Crystal	Space group	Case	Theory	Remark	Result
HfTaSi2	P4/mmm	on the lattice of HfTaAl2	DFT-HSE06	doubtful	mean Fermi speed 5.341 10⁵ m/s
tetragonal BaNa2La	P4/mmm	-	DFT-PBEsol	doubtful	mean Fermi speed 2.535 10⁵ m/s
orthorhombic Ni2AuZn	Cmmm	-	DFT-r2SCAN	doubtful	mean Fermi speed 3.404 10⁵ m/s
monoclinic WMoAl2	Pm	on the lattice of WMoNi2	DFT-HSE06	doubtful	mean Fermi speed 5.892 10⁵ m/s
rhombohedral Ba2IrCu	R3m	-1.5% biaxial strain in the (0001) plane	DFT-PBEsol	doubtful	mean Fermi speed 2.744 10⁵ m/s
hexagonal SrRhP	P-6m2	-	DFT-r2SCAN	doubtful	mean Fermi speed 3.656 10⁵ m/s
tetragonal BeCu2	I4/mmm	-	DFT-HSE06	doubtful	mean Fermi speed 12.28 10⁵ m/s
tetragonal Pt2MgGa	P4/mmm	-	DFT (LDA)	doubtful	mean Fermi speed 8.231 10⁵ m/s
TiPtNiZn	I-4m2	-2.25% uniaxial strain along [100]	DFT-PBEsol	-	mean Fermi speed 1.559 10⁵ m/s; total energy per atom referenced to zero strain 1.457 meV per atom; σ (uniaxial, tension positive) -1.607 GPa
cubic Ir3Co	Pm-3m	on the lattice of Ir3Rh	DFT (LDA)	doubtful	mean Fermi speed 3.550 10⁵ m/s
rhombohedral BaPd2Ge	R-3m	-	DFT-HSE06	doubtful	mean Fermi speed 6.421 10⁵ m/s
cubic V2MoRu	Fm-3m	on the lattice of Nb2MoRu	DFT-r2SCAN	doubtful	mean Fermi speed 2.303 10⁵ m/s
MgSn	P-6m2	-	DFT-PBEsol	doubtful	mean Fermi speed 12.49 10⁵ m/s
Zr2AgCd	P4/mmm	on the lattice of Zr2AgZn	LDA (VWN)	-	mean Fermi speed 3.601 10⁵ m/s
LaPt3	Pm-3m	-	SG4	doubtful	mean Fermi speed 4.260 10⁵ m/s
tetragonal MgLaGa2	P4/mmm	-	DFT-PBEsol	doubtful	mean Fermi speed 5.461 10⁵ m/s